Calculated properties

Compound, Symmetry, Case, Functional, Remark, Result
TaWGe, #157, "point defect Zr_Ta, 1-in-9 replacement", r2SCAN, -, substitution energy -0.7 eV
MoGeSi, #129, "point defect Ge_Si×, calculated in a cell of 24 atoms", rSCAN, -, DOS near E_F (about ±0.4 eV) 0.128 states/eV per atom
SrCaAg2O4, #2, -, PBEsol, -, isotropic aggregate V_P 5.004 km s⁻¹; transverse sound velocity v_t of the polycrystalline aggregate 2.578 km s⁻¹; θ_D from elastic constants 355.4 K
CuBiO3, -, "(001) slab, about 13 Å thick, orientation given in the ordered crystal's axes, with phosphorus in place of the outermost bismuth", HSEsol+SOC, -, computed band gap 0.9 eV
BaAgSF, P4/nmm, "(100) surface, 16.8 Å film", AM05, -, computed band gap 1.5 eV
W5Mo4, -, "(100) slab, ~9 Å thick, outermost W replaced by Ta", HSE06, -, computed band gap 0.0 eV
K2Ag2TiS4, #1, -, LDA, -, computed band gap 0.2 eV
copper zinc tin sulphide (Cu2ZnSnS4), #82, "point defect Ta_Zn, 1-in-5 replacement", optB86b-vdW, doubtful: it includes the strain energy of another functional's geometry, substitution energy 1.3 eV
MoWPt4Ni3, #8, -, MACE-MPA-0 (machine-learned potential), -, compression modulus 279 GPa
Ca2CoCuN2, #47, "point defect V_Co×, calculated in a cell of 24 atoms", r2SCAN, -, mean radial shift ⟨Δr⟩ of the defect's first neighbours (negative if inward) 0.020 Å; largest atomic shift in the host crystal 0.110 Å
Hf4AuZnC2, #187, -, r2SCAN, -, DOS near E_F (about ±0.4 eV) 0.545 states/eV per atom
LaRhNiGa2(100), #129, 6.4 Å thick, r2SCAN, -, WF 3.8 eV
In2SbAsS6Se2, #1, -, SCAN0, doubtful: it includes the strain energy of another functional's geometry, InAsS3Se–InSbS3Se mixing energy (P1 endmembers as reference) 1.725 meV/atom
HfTi2O(100), #65, 11.4 Å thick, optB86b-vdW+U, doubtful: it includes the strain energy of another functional's geometry, γ_surf 2.1 J m⁻²
Sr3NBi, #194, "point defect P_N, 1-in-6 replacement", r2SCAN, -, a-axis length 7.388 Å; c-axis length 6.558 Å; average of the 6 shortest interatomic distances from the doping site 2.826 Å; relative change in volume per atom 4.494 %
H4CoO2Br2, #12, "point defect Co_Br×, calculated in a cell of 27 atoms", PBEsol, -, net spin magnetisation per cell 9 Bohr magnetons; largest on-site spin moment 2.397 Bohr magnetons